Computed values

Neutral antisite sulfur on the titanium sublattice (STi) in a sheet of TiS$_3$ (titanium sulfide) (32 atoms/cell) was studied in GGA-PBEsol (remark: doubtful), where its ionization potential equals 5.06 eV.
The (100) facet of BaMg$_2$O$_3$ (barium magnesium oxide) (No. 71) (7.1-Å-thick slab) was studied in HSE, where its ionization potential equals 5.37 eV.
the (111) antifluorite Mg$_2$Ge surface (No. 225) (11.0-Å-thick slab) was studied in LDA, where its ionization potential equals 3.35 eV.
Within HSE, the (010) surface of Pb7S5Se2 (P-1) (8.5 Å film) is found to have an ionization potential of 4.72 eV.